According to r²SCAN, orthorhombic NaO8Ta3 [Ibam] (T = 300 K) has a lattice thermal conductivity of 3.1 W/(m K), an isotopically pure lattice thermal conductivity of 3.1 W/(m K), a lattice thermal conductivity in 100 nm grains of 2.7 W/(m K), a lattice thermal diffusivity of 1.1 mm²/s, an isochoric heat capacity of 2.81 MJ/(m³ K) and a heat capacity weighted anharmonic linewidth percent of frequency of 3.7. According to r2SCAN+U, cubic Ba2O6TaW [Fm-3m] (T = 600 K) has a lattice thermal conductivity of 4.8 W/(m K), an isotopically pure lattice thermal conductivity of 4.9 W/(m K), a lattice thermal conductivity in 100 nm grains of 3.9 W/(m K), a lattice thermal diffusivity of 1.7 mm²/s, an isochoric heat capacity of 2.80 MJ/(m³ K) and a heat capacity weighted anharmonic linewidth percent of frequency of 3.4.